Computed values

Formula & Symmetry & experiment & Method & Calculated energy gap [eV] \\
\hline
trigonal Hf3TeSe5 & #157 & - & r2SCAN+D4 & 0.66 \\
monoclinic Y2TcRuBeB3 & #7 & - & HSE & 0.00 \\
BaSrTi2O6 & P4/mmm & Ba0.5Sr0.5TiO3 (alloy, Pm-3m): optical gap 3.96 eV (film) & HSE & 3.30 \\
monoclinic disodium dimolybdate (Na2Mo2O7) & #12 & - & HSE & 5.29 \\